Task: estimate the r2SCAN+rVV10 result for initially bare Al(111), after adsorbing 3.6 Cl per nm² (0.83 nm² cell) (remark: a rebuilt layer, which a real surface needn't reach).
Answer: number of broken back bonds in the cell 7

Task: estimate the r2SCAN with HSE06 band edges result for a nickel-for-barium substitution (Ni(Ba)) in tetragonal TiBaO3 (space group P4mm, #99) (best-case growth conditions for incorporation, μ_Ni = -1.31 eV and μ_Ba = -5.78 eV with the elemental standard states as zero) (remark: the perfect host is probably unstable at 0 K; not checked against measurements).
Answer: formation energy with Fermi level at valence band top (charge +1) 0.06 eV, formation energy with Fermi level at valence band top (charge 0) 1.62 eV, formation energy with Fermi level at valence band top (charge -1) 4.55 eV and formation energy with Fermi level in mid gap 1.62 eV

Task: estimate the PBEsol ΔSCF on r2SCAN+rVV10 geometries result for an N atom (bonded to 2 C and Mo; one of 4 alike) of gaseous tetrakis(dimethylamido)molybdenum (Mo(NMe2)4) (isolated gas-phase molecule) (remark: its lab check passed, but lacked some of these elements).
Answer: core-level N 1s binding energy (from the vacuum level, calibrated to one measured line) 403.26 eV and core-level N 1s binding-energy shift (relative to N bonded to 3 H in gaseous NH3) -2.26 eV

Task: estimate the LAK on r2SCAN geometries result for a Zn atom (neighbours O at 1.92, 1.93, 1.99 and 2.01 Å; nearest metal Zn at 3.00 Å; 4.71 Å from the defect) at an O vacancy holding one H (charge 0; as H on metal; the missing O was bonded to 3 In and 1 Ga; nearest metals Ga at 1.9 Å, In at 2.3 Å, In at 2.5 Å, In at 2.8 Å and In at 2.9 Å) in low-density amorphous structure of InGaZnO4 at 5.53 grams per cubic centimetre (remark: not checked against measurements; a learned potential made the glass; the isotropic part lacks core polarization; this form is never the stable one in HSE06).
Answer: isotropic ⁶⁷Zn hyperfine coupling -7.1 MHz, principal ⁶⁷Zn hyperfine value (smallest in size) -6.7 MHz, principal ⁶⁷Zn hyperfine value (middle in size) -6.9 MHz and principal ⁶⁷Zn hyperfine value (largest in size) -7.6 MHz

Task: estimate the ωB97M-V/SMD//B3LYP-D4 result for Si-Si bond cleavage by aqueous HF2⁻ in the Si(OSiH3)2(SiH3)-SiH3 cluster model of silicon beneath its native oxide (explicit solvation by 3 further H2O, 1 mol dm⁻³ etchant, by an associative mechanism) (remark: this method missed its lab check; the change with temperature is unreliable; B3LYP-D4 and ωB97M-V disagree, so the saddle may be misplaced).
Answer: Gibbs energy barrier at 80 °C (largest rise from the reactants or any minimum reached first) 68.1 kJ/mol and log10 of the Eyring rate per bond in s⁻¹ (80 °C, 1 mol/L of etchant) 2.8

Task: estimate the r2SCAN result for a vacancy of O next to interstitial H in wurtzite ZnO (space group P63mc) (charge +1, C3v symmetry, atom: the defect's H, with 3 Zn as neighbours) (remark: the H fills the vacancy).
Answer: on-site force constant (stiffest axis, with all other atoms held) 2.89 eV/Å², on-site force constant (middle axis, with all other atoms held) 2.80 eV/Å², on-site force constant (softest axis, with all other atoms held) 1.75 eV/Å² and harmonic zero-point energy with H less that with D 44 meV

Q: What does PBEsol + dilute-defect thermodynamics give for a native niobium interstitial (Nb(i)) in NbSi2 (space group P6222, #180) (near-⟨2-12⟩ Nb-Si split interstitial on the Si site) (remark: not checked against measurements)?
A: The effective (Arrhenius) formation energy at 300 °C (stoichiometric crystal) is 5.88 eV, the effective (Arrhenius) formation energy at 300 °C (0.2 at.% excess Nb) is 3.64 eV and the effective (Arrhenius) formation energy at 300 °C (0.2 at.% excess Si) is 8.03 eV.

Task: estimate the scalar-relativistic r2SCAN result for a neutral Ti atom interacting with a neutral Sr atom in vacuum (lowest-lying state found, taken as positive with the positive pole at Sr).
Answer: dipole moment (1.2 Å apart) 0.08 D, dipole moment (1.3 Å apart) 0.26 D, dipole moment (1.4 Å apart) 0.51 D, dipole moment (1.5 Å apart) 0.85 D, dipole moment (1.6 Å apart) 1.27 D and dipole moment (1.8 Å apart) 2.91 D

Task: estimate the ωB97X-D3(BJ) result for gaseous WCl(OH)⁻ (quartet, anion of: chloro(hydroxo)tungsten).
Answer: W-Cl distance 2.374 Å, W-O distance 1.946 Å and Cl-W-O angle 177 degrees

Task: estimate the CCSD(T)//PBE0-D3(BJ) result for the gas-phase reaction NiCl2(OH2) → NiCl2 + H2O (remark: the program warned about an electronic state).
Answer: bond dissociation enthalpy at 298 K 92.1 kJ/mol

Q: What does PBE0-D3(BJ) give for gaseous GeH3(SiMe3)?
A: The dipole moment is 1.51 D, the HOMO energy is -7.45 eV, the computed HOMO-LUMO gap is 7.11 eV, the zero-point energy is 351.8 kJ/mol, the standard entropy at 298 K is 403 J/(mol K) and the harmonic wavenumber of the strongest infrared band is 2117 cm-1.

Q: What does r2SCAN+rVV10 give for aniline adsorbed on Si0.5Ge0.5(100), with OH on each dimer's Si and H on its Ge, on alternate sides of the row (molecular adsorbate, areal density 0.82 nm⁻²) (remark: not checked against measurements; one random arrangement of the alloy)?
A: The adsorption energy (negative if bound) is -0.76 eV.

Task: estimate the ωB97M-V//r2SCAN+rVV10 result for the reaction aniline → NHPh* + H* (by N-H scission, opening one of the surface's Si-O bonds) on OCH3-terminated α-cristobalite SiO2(101) (4.9 OCH3/nm²) (1.63 nm² periodic slab model) (remark: not checked against measurements).
Answer: reaction energy (from the separated reactants to the adsorbed products) 0.79 eV

Task: estimate the r2SCAN+rVV10 result for a free-standing (100) film of 6 cation layers cut from body-centred tetragonal (P42/mnm) GaN (indexed on a 5.5 × 5.5 × 3.2 Å cell, 2×1 cell, with 2 H2O taken up on each face per 35 Å² cell) (remark: not checked against measurements).
Answer: mean bond length in cation layer 1 (counted from the surface, mean of both faces) 1.931 Å, mean bond length in cation layer 2 (counted from the surface, mean of both faces) 1.945 Å and mean bond length in cation layer 3 (counted from the surface, mean of both faces) 1.945 Å

Q: What does PBE0-D3(BJ) give for the gas-phase reaction SiH2(NEt2)2 → SiH2(NHEt)(NEt2) + C2H4 (remark: not checked against measurements)?
A: The activation enthalpy at 298 K (one step) is 281.0 kJ/mol and the activation entropy at 298 K and 1 bar (one step) is -14 J/(mol K).

Task: estimate the PBEsol result for the open step edge parallel to [11-2] between (111) terraces of Cu (space group Fm-3m, #225) (Cu atom coordinated by 6 atoms within 3.03 Å, non-reconstructed (132) vicinal with single-height steps separating terraces of width 5.0 Å).
Answer: outward displacement from the bulk site (normal to the vicinal surface) -0.16 Å, mean change in its bond lengths from the bulk -2.9 % and centre of its occupied d states (relative to the Fermi level) -2.33 eV

Q: What does r2SCAN+rVV10 give for a 4-atom Mo cluster on bare β-Si3N4(0001) (before reaction with the surface) (remark: this method missed its lab check; an atom lies within the surface; the surface is metastable, as it has a lower form; the flat form isn't level)?
A: The energy of the heaped or upright form less the flat-lying form is -0.23 eV.

Q: What does PBEsol on HSE06 geometries give for the germanium–chromium complex (Ge(Si)–Cr(i)) in Si (charge +1, spin 5/2, about C2v symmetry, nucleus: Cr with 9 Si at 2.47 to 2.76 Å and 1 Ge at 2.78 Å, part of the defect and with the most spin) (remark: transition-metal guests' couplings missed their lab check; the orbital term is left out, and may be large)?
A: The isotropic ⁵³Cr hyperfine coupling a is 14.0 MHz and the axial ⁵³Cr hyperfine coupling b (A∥ = a + 2b) is -0.04 MHz.

Q: What does LAK on r2SCAN geometries give for an In atom (neighbours O at 2.05, 2.09, 2.13, 2.19, 2.23 and 2.59 Å; nearest metal Ga at 2.79 Å; 4.06 Å from the defect) at interstitial H (charge 0; as H on metal; nearest metals Zn at 1.7 Å, Ga at 2.3 Å, Ga at 2.6 Å, Ga at 2.9 Å and Ga at 3.0 Å) in a-In–Ga–Zn–O with cation ratio In:Ga:Zn = 1:2:1 (remark: a learned potential made the glass; the isotropic part lacks core polarization; this form is never the stable one in HSE06)?
A: The isotropic ¹¹⁵In hyperfine coupling is -23.6 MHz, the principal ¹¹⁵In hyperfine value (smallest in size) is -20.7 MHz, the principal ¹¹⁵In hyperfine value (middle in size) is -24.7 MHz and the principal ¹¹⁵In hyperfine value (largest in size) is -25.4 MHz.

Task: estimate the PBEsol on HSE06 geometries result for C on O's site next to interstitial H in monoclinic ZrO2 (space group P21/c) (charge 0, spin 1/2, on the O site with 3 Zr at a mean 2.09 Å, about C1 symmetry, nucleus: Zr with 6 O at 2.10 to 2.24 Å, 1 C at 2.21 Å and 1 H at 2.25 Å, 2.21 Å from the atom with the most spin) (remark: this charge is never the stable one).
Answer: net spin on the atom (in its Voronoi cell) 0.017 electrons

Q: What does r2SCAN+rVV10 give for tricarbonyl(trimethylenemethane)ruthenium adsorbed on a full inhibitor layer of acetic acid (bound by AcOH → C2H3O2* + ½ H2; 7.6 per nm²) on bare Ru(0001) (1.57 nm² cell) (remark: not checked against measurements)?
A: The molecular adsorption energy (negative if bound) is -0.39 eV.

Q: What does PBEsol + transition-state theory with r2SCAN vibrations give for TaSi2 (space group P6222, #180) (Si excess of 0.2 at.%) (remark: the same calculation in r2SCAN missed its lab check on diffusion in compounds; a lower path may exist)?
A: The Arrhenius activation energy at 300 °C of the net-transport (not tracer) diffusivity of Ta (in the basal plane) is 5.02 eV, the log10 of the net-transport (not tracer) diffusivity of Ta in cm²/s at 100 °C (in the basal plane) is -70.2, the log10 of the net-transport (not tracer) diffusivity of Ta in cm²/s at 300 °C (in the basal plane) is -46.8 and the log10 of the net-transport (not tracer) diffusivity of Ta in cm²/s at 400 °C (in the basal plane) is -40.2.

Q: What does ωB97X-D3(BJ) give for gaseous Al(NEt2)2⁺ (singlet, cation of: bis(diethylamido)aluminium)?
A: The Hirshfeld charge on the Al atom is 0.68 e and the Hirshfeld charge on each diethylamido ligand is 0.16 e.

Task: estimate the LC-ωPBE-D3(BJ)/SMD//B3LYP-D4 result for the aqueous Ge(OH)2F-OSiH3 + HCl reaction (Ge–O cleavage, SiGe oxide cluster model) (associative mechanism, 3 additional explicit waters, preformed etchant complex at 1 mol/L) (remark: this method missed its lab check).
Answer: Gibbs energy barrier at 25 °C (largest rise from the reactants or any minimum reached first) 32.9 kJ/mol and log10 of the Eyring rate per bond in s⁻¹ (25 °C, 1 mol/L of preassociated etchant) 7.0